First-principles data

We ran DFT (r2SCAN) on orthorhombic TaVNiPt (No. 47) and found that its Fermi-level DOS including spin-orbit effects is 0.69 per eV per atom and its cohesive energy including spin-orbit coupling is 5.91 eV/atom.
We ran DFT (r2SCAN) on Y2MgMnC (P4/mmm) (remark: metallic, and in good metals electrons carry most of the heat) and found that its K/μ is 1.31, its longitudinal speed of sound is 5.90 km s⁻¹, its speed of sound (transverse waves) is 3.63 km s⁻¹, its mean sound velocity v_m is 4.00 km s⁻¹, its T_D is 437 K and its minimum lattice thermal conductivity is 0.98 W/m-K.